Computed values

Formula, Space group, Theory, Bulk modulus [GPa], lab value
Ag5Hg4P8Cl5, C2/m, r2SCAN+rVV10, 63, -
Ni6GaAs, Fm-3m, r²SCAN, 206, -
Rb5GdMo4O16, P2/m, r2SCAN+U, 37, -
Zr2MoPd, P4/mmm, r²SCAN, 151, -
Ba3Pd6Tl5, Immm, r²SCAN, 57, -
Nb5Se4, I4/m, r2SCAN+rVV10, 128, -
ZnNiAs2O7, P2_1/c, r2SCAN+U, 115, -
TiSn3O8, Immm, r²SCAN, 214, -
CeCdV2O8, I-4m2, r2SCAN+U, 132, -
Ca3Al2P4, C2/c, r2SCAN+rVV10, 64, -
In3SnO6, R-3, r²SCAN, 152, -
CsV3O8, P2_1/m, r2SCAN+rVV10, 39, -
Sr2LuPt7P3, I-4m2, r²SCAN, 150, -
KInTe2, I4/mcm, r2SCAN+rVV10, 22, -
Ca5In2Sb6, Pbam, r2SCAN+rVV10, 41, bulk modulus 38.2 GPa (speed of sound)
AgCuF4, P2_1/c, r2SCAN+U, 55, -
FeAsO4, Imma, r2SCAN+U, 95, -
α-YAl3, -, r²SCAN, 74, -
NdFe2Al, Pmma, r2SCAN+rVV10, 85, -
SrNi2Si, Pmmn, r2SCAN+rVV10, 81, -
Al4SbAs3, P-43m, r2SCAN+rVV10, 71, -
PbZrO4, P2/c, GGA-PBEsol, 140, -
AgMg2AlTe4, I-42m, r2SCAN+rVV10, 43, -
AgAlSiTe4, I-4, r²SCAN, 32, -